## SnSi3O8 (C2)
r2SCAN results
CBM effective mass: 0.76 m0

## C24H20Si (P-421c), (110) plane strained biaxially by -0.5%
rVV10 results
CBM effective mass: 1.69 m0

## aluminium sulphide (Imm2)
PBEsol results
CBM effective mass: 0.40 m0

## Cs2AuH5 (I4mm), under biaxial strain of -3% in the (001) plane, other dimensions fixed
r2SCAN results
CBM effective mass: 0.70 m0

## C6H6O7 (P212121), at 1.5 GPa
r2SCAN+D3(BJ) results
remark: doubtful
CBM effective mass: 4.94 m0

## Cs2BaCdAs2 (C2)
r2SCAN results
CBM effective mass: 0.20 m0

## Zn3Ga2Se6 (R3), (10-10) plane strained biaxially by -1%
PBEsol results
CBM effective mass: 0.13 m0

## Sc2TaNbO8 (Pnc2), under biaxial strain of +2.4% in the (001) plane, other dimensions fixed
PBEsol results
remark: doubtful: the result may have an error that comes from the set-up or the analysis
CBM effective mass: 1.16 m0

## C18H16Cl2N4O2Te2 (P-1)
r2SCAN+D3(BJ) results
CBM effective mass: 1.74 m0

## A-type lanthanum(III) oxide, [0001]–[1-100] shear strain: +1.2%
r2SCAN results
CBM effective mass: 1.31 m0

## C10H6Se2 (P-1)
r2SCAN+D3(BJ) results
CBM effective mass: 1.39 m0

## Co4P4Se3S (R3), on the lattice of Rh4P4Se3S
HLE16 results
CBM effective mass: 0.70 m0

## Al5PAs3Sb (C2), C2 configuration, 50% heteroatomic pairs
PBEsol results
CBM effective mass: 0.33 m0

## LiLuRhSb (F-43m)
r2SCAN+SOC results
CBM effective mass: 0.33 m0

## ZnNbVO6 (Cm), +2% uniaxial deformation along [100], cell otherwise fixed
r2SCAN results
remark: doubtful
CBM effective mass: 2.45 m0

## As2S2Se (R3m), (0001) plane strained biaxially by +0.5%
r2SCAN+D3(BJ) results
CBM effective mass: 0.21 m0